| Formula | Space group | Case | Functional | Remark | Result |
|---|---|---|---|---|---|
| LiScAgAl | F-43m | - | r2SCAN meta-GGA | - | density ρ 4.605 g/cc; avg. NN distance rNN 2.797 Å; a-axis lattice constant 6.458 Å; ⟨d⟩ from the Ag site to its 8 NNs 2.797 Å |
| InCdBiBr5Cl | P1 | - | DD-r2SCANH | - | computed VBM–CBM gap 4.33 eV |
| ScGa2N3 | Imm2 | - | GGA-PBEsol | doubtful | directionally averaged hole effective mass (harmonic mean) 1.960 m₀ |
| Cs3Li3P2 | R-3m | - | r2SCAN+D3(BJ)-ATM | - | computed smallest direct gap 2.074 eV |
| NbWSi2C4 | P3m1 | - | AM05 | - | average volume per atom 11.7 Å3/atom |
| SrPdCl6 | R-3m | - | GGA-PBEsol | - | formation energy from the elements -1.22 eV per atom |
| RaSrBr4 | R-3m | - | GGA-PBEsol | - | incompressibility 29 GPa |
| Hf2NbSb | P4/mmm | - | rVV10 | - | average volume per atom 21.3 Å3/atom |
| BaBe2P2 | I4/mmm | - | SCAN | - | effective mass of electrons 0.52 m₀ |
| LiSO3F | C2/m | +0.75% biaxial strain parallel to (001) | rVV10 | - | strain energy 0.240 meV atom⁻¹; mean in-plane normal stress in the tension-positive convention 0.400 GPa |
| MgAs2 | I4_122 | - | SCAN | - | formation energy from the elements -0.41 eV per atom |
| K2ZnZrS4 | P2/m | - | DFT-LDA | - | computed smallest direct gap 0.694 eV |